First-principles data

At the the Bethe-Salpeter equation (on r2SCAN's bands) level, Cs4(N3)3Br (Im-3, no. 204) (gap: HSE06) shows a S1 exciton binding energy (BSE) of 2.994 eV, a splitting between the lowest singlet and the lowest bright exciton of 2227 meV, a splitting between the lowest singlet and the first non-dark singlet of 2227 meV and an E(S1) − E(T1) of 1015.1 meV. According to r2SCAN+rVV10, YScS3 (Cmcm, no. 63) has a formation energy from the elements of -2.33 eV atom⁻¹. At the r2SCAN+rVV10 level, BaBe2Cl6 (P-1, no. 2) shows a volume per atom of 23.4 A^3/atom. According to PBEsol, SbSe2 (P-3m1, no. 164) has an Allen–Dynes logarithmic average frequency of 7.3 meV, a clean-limit London penetration depth of 60 nm, a clean-limit coherence length of 53 nm, a relative spread of the superconducting gap Δk across the Fermi surface of 39 % and a λ⟨ω²⟩ of 137 meV². At the a fit to the RPA's screening (on r2SCAN's bands) level, CaAg2S2 (P-3m1, no. 164) shows a range-separation parameter of the model dielectric function of 1.33 Å⁻¹. At the r2SCAN+rVV10 level, In2Te3 (Cc) shows a formation energy from the elements of -0.41 eV atom⁻¹. When In2Te3 (F-43m) is measured, the formation enthalpy is -45.8 kcal/mol (298 K). According to rev-vdW-DF2, monoclinic InSe (C2/m) has a computed Eg^dir of 1.00 eV. In the lab, InSe (layered) shows a smallest direct gap of 1.42 eV (optical). At the HSE06 level, rhombohedral caesium germanium chloride (R3m, no. 160) shows a computed band-gap energy of 2.81 eV. According to r2SCAN, CaCd2Ge2 (I4/mmm, no. 139) has a volume per atom of 22.9 A^3/atom. According to PBEsol, ScGaSeS2 (Pmn21) (temperature: 300) has a largest principal value of the PBEsol BTE lattice thermal conductivity tensor at room temperature of 9.34 W m⁻¹ K⁻¹, a phonon thermal conductivity κph in the direction of poorest heat conduction at room temperature calculated with PBEsol of 2.53 W m⁻¹ K⁻¹, a κL,max/κL,min (PBEsol, 300 K) of 3.7, an average κL at room temperature without isotope scattering (PBEsol, phonon BTE) of 5.73 W m⁻¹ K⁻¹, an average phonon linewidth-to-frequency ratio at room temperature from the Boltzmann transport equation with PBEsol of 1.3 % and a mean free path at which the normalised cumulative κph reaches 0.5 at room temperature in PBEsol BTE calculations of 34.5 nm. According to r2SCAN, NaGeTaO5 (C2/c, no. 15) has a theoretical density of 5.77 g cm⁻³, an E_hull (compound itself excluded from the hull) of -10 meV per atom and a cohesive energy of 5.89 eV atom⁻¹. According to LDA, NaPd2In (I4/mmm) has a total magnetic moment per atom of 0.00 Bohr magnetons per atom.